Calculated properties

We ran LAK on r²SCAN geometries on a Ga atom (bonded to 4 O; 2.76 Å from the defect) at an O vacancy (charge 0; the missing O was bonded to 2 Ga and 1 Zn; nearest metals Zn at 1.3 Å, Ga at 1.6 Å, Ga at 2.8 Å, Ga at 3.2 Å and Ga at 3.5 Å) in a-Ga-Zn-O (cation ratio Ga:Zn = 2:1) (remark: such values missed their lab check; a learned potential made the glass; includes a lasting rearrangement of the glass) and found that its quadrupole coupling C_Q of ⁷¹Ga is 20.0 MHz. We ran rev-vdW-DF2 on H2* on PhEt-covered Ru(10-15) (2.4 PhEt nm⁻²) (1.69 nm² cell, PhEt: ethylbenzene) (remark: this method missed its lab check on clean surfaces; an adsorbed state may be short-lived; it may split as it lands) and found that its adsorption energy (negative if bound) is -0.08 eV. When Ti–O bond cleavage in Ti(OH)3-OTi(OH)3 (a cluster model of TiO2) by H2O2 in aqueous solution with the reagent's O–O bond left intact (with 3 extra explicit water molecules and 1 M etchant, route where the new group first attaches to the metal) is calculated with B3LYP-D4/C-PCM (remark: this method missed its lab check; the metal has fewer neighbors than in many solids, so may react far more easily than its film; the metal may hold too few waters; ωB97M-V's barriers on metals are below measured ones; forms with a further bridge, which can be much lower, were left out), the Gibbs energy rise at 25 °C (between the two points that set ωB97M-V's barrier) is 53.1 kJ/mol. We ran r²SCAN+rVV10 on the reaction O-H* + SiMe2(OMe)2 → O-SiMe2(OMe)* + MeOH (first ligand exchange) on hydroxylated Al2O3(0001) of the α phase, with 15.3 bridging OH groups per nm² (calculated in a cell of 1.37 square nanometers) and found that its zero-point correction to the activation barrier (from the adsorbed state) is -0.15 eV, its zero-point correction to the transition-state energy (relative to the separated reactants) is -0.14 eV, its zero-point correction to the adsorption energy before reaction is 0.01 eV and its zero-point correction to the reaction energy (from the separated reactants to the separated products) is -0.01 eV. When the Cd_C defect in carbon in Fd-3m, No. 227 (+1 charge state, S = 3/2, nearly tetrahedral (Td) symmetry) is calculated with HSE06 hybrid DFT (remark: such values missed their lab check; not corrected for spin contamination; values under 150 MHz may be the supercell's), the zero-field splitting D (spin-spin part only) is 0.00 MHz and the size of the zero-field splitting E (spin-spin part only) is 0.00 MHz. We ran r²SCAN+rVV10 on r²SCAN geometries on one impact of a neutral 50 eV Ar atom on β-Si3N4(0001) with 6.0 NH2 and 6.0 NH per nm², after 6.0 exchanges per nm² of NH2 for Cl (incident along the normal, aimed at a point 0.1 Å from the highest Si atom, on a line that passes 1.00 Å from Cl 1.7 Å above the top and 0.10 Å from Si 0.1 Å below the top, slab at 0 K, at the moment of the greatest force on the projectile) (remark: not checked against measurements; one trajectory, not a mean) and found that its potential energy (relative to the slab at rest and the projectile far away) is 16.04 eV. When an O atom (bonded to 3 In and 1 Ga; 3.27 Å from the defect) at an O vacancy holding two H (charge 0; as two H on metals; the missing O was bonded to 3 In and 1 Ga; nearest metals Ga at 2.1 Å, In at 2.2 Å, In at 2.2 Å, In at 2.3 Å and In at 3.6 Å) in amorphous In-Ga oxide (In:Ga = 3:1) is calculated with r2SCAN meta-GGA (remark: not checked against measurements; a learned potential made the glass; with the core hole its sign may differ), the initial-state O 1s binding-energy shift (relative to its element's mean in the defect-free film) is -0.18 eV and the initial-state O 1s binding-energy shift (relative to the same atom without the defect) is 0.03 eV. We ran r²SCAN+rVV10 on rev-vdW-DF2 geometries on an ordered monolayer of the carboxylic acid C7HF5O2 (R-COOH → RCOO* + H*, R = pentafluorophenyl, H* on a surface anion) on bare AlN(10-10) (2.59 molecules per nm², 2 per cell) (remark: not checked against measurements) and found that its reaction energy per molecule (from the uncoated surface and the gas, negative if favourable) is -5.22 eV. We ran optB86b-vdW on the InSe/Ga2Te3 heterobilayer with polar α-In2Se3-type Ga2Te3 (1×1/1×1 interface, polar sheet strained to commensurability, its P toward InSe, contact on its CN = 4 side) (remark: not checked against measurements; rough, as the gap is nearly or fully closed; sensitive to the choice of valence shells) and found that its interlayer binding energy is 19.57 meV/Å² and its interlayer spacing between the facing atomic planes is 3.180 Å. We ran DFT-LDA on a bilayer of GaSe-type GaInSe2 (Se-Ga-In-Se from the bottom) in AbbA BccB stacking (registry given bottom first, anions in caps) (remark: not checked against measurements) and found that its interlayer spacing between the facing atomic planes is 2.963 Å, its electrostatic potential step (vacuum above minus below) is -477.7 mV, its interlayer shear mode of rigid layers is 14.5 cm-1 and its interlayer breathing mode of rigid layers is 24.8 cm-1. We ran harmonic transition-state theory on r²SCAN+rVV10//rev-vdW-DF2 on the reaction Al(hfac)(CH3)2* → Al(hfac)(CH3)* + CH3* on Rh(111) (hfac: hexafluoroacetylacetonate) (remark: the same calculation in rev-vdW-DF2 missed its lab check on barriers; a bond is so stretched that an adsorbate may be little more than its pieces; the slab's lower magnetic state isn't used) and found that its log10 of the forward rate constant in s⁻¹ (200 °C) is 10.8, its log10 of the forward rate constant in s⁻¹ (300 °C) is 11.2 and its log10 of the forward rate constant in s⁻¹ (400 °C) is 11.5. We ran binary-encounter-Bethe (BEB) theory on G0W0 levels//ωB97X-D3(BJ) on gaseous As(tBu) (name: (tert-butyl)arsenic) (remark: not checked against measurements) and found that its electron energy at the peak of the ionization cross section is 66 eV. We ran r²SCAN ΔSCF on r²SCAN+rVV10 geometries on a surface Al atom (bonded to 7 Al, and to C of the adsorbate; 0.4 Å above the adsorbate-free surface's top heavy atom) beside intact adsorbed hexafluoroacetylacetone (enol) on bare (111)-oriented aluminum surface (coverage 0.91 × 10¹⁴ cm⁻²) (remark: its lab check passed, but had no case like this) and found that its core-level Al 2p3/2 binding energy (from the Fermi level, calibrated to one measured line) is 72.75 eV, its core-level Al 2p3/2 binding-energy shift (relative to the substrate's own line) is 0.10 eV, its initial-state part of the Al 2p3/2 shift (relative to the substrate's own line) is 0.09 eV and its final-state (screening) part of the Al 2p3/2 shift (relative to the substrate's own line) is 0.01 eV. We ran r2SCAN meta-GGA on polar orthorhombic (Pca21) HfO2 with La on 12.5% of the cation sites and compensating vacancies on 3.12% of the O sites, with the dopants filling adjacent cation planes in turn, normal to the polar phase's b axis (stress-free, Hf28La4O62 cell) (remark: not checked against measurements) and found that its lattice constant a is 5.290 Å, its lattice constant b is 5.122 Å and its lattice constant c is 5.138 Å. When Sn substituting for Ir at the Σ3 (111)[1-10] symmetric tilt grain boundary in IrAl with the CsCl structure (1 solute atom per 0.62 nm²) is calculated with r2SCAN meta-GGA (remark: not checked against measurements), the segregation energy from a substitutional site in bulk IrAl (negative if bound) (most stable site) is -3.19 eV. We ran RPBE on r²SCAN geometries on the Ir_Mo defect in molybdenum monocarbide in P-6m2, No. 187 (remark: not checked against measurements) and found that its solution energy (against bulk Ir and bulk Mo) is 1.50 eV. We ran r2SCAN meta-GGA on C on O's site near the interface of amorphous SiO2 on β-Ga2O3(-201) (3.2 Å inside β-phase Ga2O3 from interface #1) (remark: one site in one model; a metastable level in HSE06; the same calculation in HSE06 missed its lab check) and found that its transition level above valence band of β-Ga2O3 (+1/0) is 1.65 eV, its transition level above valence band of β-Ga2O3 (0/-1) is 1.73 eV and its transition level above valence band of β-Ga2O3 (-1/-2) is 1.46 eV. We ran r2SCAN meta-GGA on a Zn atom (bonded to 4 O; 2.60 Å from the defect) at interstitial H (charge -1; as a hydroxyl; nearest metals Ga at 2.5 Å, Zn at 2.6 Å, Zn at 2.7 Å, Ga at 2.7 Å and Ga at 3.6 Å) in a-Ga-Zn-O (cation ratio Ga:Zn = 1:1) (remark: not checked against measurements; a learned potential made the glass; metals trap two of the electrons; includes a lasting rearrangement of the glass; without the cell's charged background, about 0.2 eV higher per unit of positive charge; with the core hole its sign may differ) and found that its initial-state Zn 1s binding-energy shift (relative to its element's mean in the defect-free film) is 0.41 eV and its initial-state Zn 1s binding-energy shift (relative to the same atom without the defect) is 0.43 eV. We ran HISS + one-dimensional multiphonon theory with HSE06 coupling on a Ti_Si-Vac_Si pair in 4H-silicon carbide (on a hexagonal Si lattice site and a quasi-cubic Si lattice site, respectively, total spin moment 2 μB in the -2 charge state and 1 μB in the -3 charge state) (remark: from an extrapolated curve; such values missed their lab check badly, and real capture can be far faster) and found that its direct multiphonon capture cross-section at 300 K (electron capture at charge -2) is 6.5e-20 cm². When an O atom (bonded to 2 In and 1 Ga; 3.33 Å from the defect) at interstitial H (charge -1; as H on metal; nearest metals In at 1.8 Å, Ga at 2.4 Å, Ga at 2.9 Å, In at 2.9 Å and Zn at 3.0 Å) in amorphous In-Ga-Zn oxide (In:Ga:Zn = 3:2:1) is calculated with LAK on r²SCAN geometries (remark: such values missed their lab check; a learned potential made the glass; usually not the lowest form at this charge), the quadrupole coupling C_Q of ¹⁷O is -3.73 MHz. When Rh at the (530)[001] Σ17 symmetric tilt GB in bcc Mo (Mo substitutional site, 0.5 Å off the boundary plane, 1 solute/0.87 nm²) is calculated with r2SCAN meta-GGA (remark: this method missed its lab check), the segregation energy from a substitutional site in bulk Mo (negative if bound) is -1.37 eV. We ran rev-vdW-DF2//r²SCAN+rVV10 on the reaction O-H* + SnBr4 → O-SnBr3* + HBr (first ligand exchange) on hydroxylated bixbyite In2O3(111), with 3.4 bridging OH per nm² (1.78 nm² cell) (remark: not checked against measurements) and found that its adsorption energy before reaction (negative if bound) is -1.36 eV, its reaction energy (from the separated reactants to the separated products) is 0.19 eV, its reaction energy (from the separated reactants to the separated products, at the best site found) is -0.22 eV, its reaction energy (from the separated reactants to the adsorbed products, before desorption) is -0.27 eV and its desorption energy of the gaseous product is 0.46 eV. We ran HSE06 at r²SCAN's lattice on a C_O-Ge_Zr pair in monoclinic zirconia in P21/c, No. 14 (charge +4, at a 3-fold site of O, C1 symmetry, local vibrational mode: the highest of 3, mainly a stretch of O-C) (remark: its lab check passed, but had no case like this) and found that its harmonic wavenumber is 1576 cm-1. When the etch step (*F)(*P)(*PF)2InF2 → the surface without it + InF3(g) (InF3 leaving; once the site has reacted with 3 F2) on (110)-oriented InP with a clean surface (simulation cell with a 1.47 nm² cross-section parallel to the surface) is calculated with rev-vdW-DF2//r²SCAN+rVV10 (remark: not checked against measurements; other bonds change too), the reaction energy (to the separated products) is 2.15 eV and the desorption energy of the gaseous product is 1.85 eV. We ran PBEsol ΔSCF on r²SCAN+rVV10 geometries on a surface Ga atom (bonded to 3 O, and to C of the adsorbate; 0.1 Å above the adsorbate-free surface's top heavy atom; one of 2 alike) beside reacted AlMe3 (split into C2H6Al (on Ga and O) and CH3 (on Ga)) on bare (010) face of beta-Ga2O3 (coverage 0.73 × 10¹⁴ cm⁻²) (remark: its lab check passed, but had no case like this; the surface is metastable, as it has a lower form; its calibration, in a metal, may not carry over; other products may be lower) and found that its core-level Ga 2p3/2 binding energy (from the vacuum level of the adsorbate-free surface, calibrated to one measured line) is 1122.73 eV. We ran r²SCAN ΔSCF on a Zn atom (neighbours O at 1.97, 1.99 and 2.03 Å; H at 1.56 Å; nearest metal Zn at 2.90 Å; 1.56 Å from the defect) at interstitial H (charge -1; as H on metal; nearest metals Zn at 1.6 Å, Ga at 2.6 Å, Zn at 2.7 Å, Zn at 3.0 Å and Ga at 3.0 Å) in a-Ga-Zn-O (cation ratio Ga:Zn = 1:5) (remark: not checked against measurements; a learned potential made the glass; usually not the lowest form at this charge; includes a lasting rearrangement of the glass; without the cell's charged background, about 0.2 eV higher per unit of positive charge) and found that its core-level Zn 2p binding-energy shift (relative to its element's mean in the defect-free film) is 0.01 eV. When the Cd_Bi defect in BiSbTe3 in P2/m, No. 10 (chemically ordered alloy) is calculated with HSE06 + a hydrogenic model with r²SCAN's band mass (remark: an unsure finite-size correction; spin-orbit coupling matters here, and is left out; this method missed its lab check), the transition level above valence band (0/-1) is 0.00 eV and the transition level below conduction band (0/-1) is 0.63 eV. We ran DFT (PBEsol) on V at the coincidence interface of Cu(111) with Ru(0001) (one solute atom per 0.72 nm², matched at 13:12 surface cells, rotated by 16.1°, Ru strained by -2.7% and -2.7%) (remark: the same calculation in r2SCAN missed its lab check; an idealized interface, with no sites tried inside the Ru; the conductor would break within itself first) and found that its Rice-Wang change in the work of separation per solute atom (negative if embrittling) (solute on the Ru fracture surface) is 0.46 eV. We ran PBEsol ΔSCF on r²SCAN+rVV10 geometries on a C atom (bonded to H, C and 2 Co) of intact adsorbed dicobalt hexacarbonyl tert-butylacetylene on TaN(100) (cubic, clean, distorted) (coverage 0.65 × 10¹⁴ cm⁻²) (remark: its lab check passed, but had no case like this; the thin slab distorts; the surface is metastable, as it has a lower form; a lower magnetic state wasn't used; partly dissociated, with a bond stretched by over 18%; the slab is probably too thin, so it may be 0.4 eV off) and found that its core-level C 1s binding energy (from the Fermi level, calibrated to one measured line) is 283.68 eV. When a W atom (bonded to 1 C at 1.92 Å, 2 O at 2.00 to 2.15 Å and 5 W at 2.71 to 3.40 Å; bonded to the added C; 0.3 Å outside the electrode's outer plane that the polarization points towards) at C on O's site (in the electrode's outer plane that the polarization points towards) in a stack of W(001)/Hf0.5Zr0.5O2 (orthorhombic)/W(001) + 6.0 O/nm² is calculated with PBEsol ΔSCF on r²SCAN geometries (remark: atoms' shifts narrowly missed their lab check; one small model of the interface; the stack has a lower, rebuilt form; atoms move off their sites), the core-level W 4f7/2 binding energy (from the Fermi level, calibrated to one measured line) is 31.57 eV, the core-level W 4f binding-energy shift (relative to the mean line inside the electrode without the defect) is 0.52 eV, the initial-state part of the W 4f shift (relative to the mean line inside the electrode without the defect) is 0.64 eV and the final-state (screening) part of the W 4f shift (relative to the mean line inside the electrode without the defect) is -0.12 eV. When the surface reaction CH2CHCH(CH2)O_ads → CH2CHCHCH2_ads + O_ads on single-crystal Ir(100) is calculated with RPBE//rev-vdW-DF2, the activation barrier from the adsorbed reactant is 0.66 eV. We ran ωB97M-V/SMD//B3LYP-D4 on aqueous-phase scission of the silicon–oxygen bond in Si(OH)2F-OSiH3 (a molecular model for SiO2) by the OH⁻ ion (6 added explicit waters, c(etchant) = 1 mol/L, along the associative path) (remark: this method missed its lab check; in ωB97M-V/SMD it lies below a neighboring minimum, so is no barrier from that side) and found that its Gibbs energy of the second transition state relative to the separated reactants (H transfer, 25 °C) is 23.5 kJ/mol and its Gibbs energy of the third transition state relative to the separated reactants (2 H transfers, 25 °C) is 22.7 kJ/mol.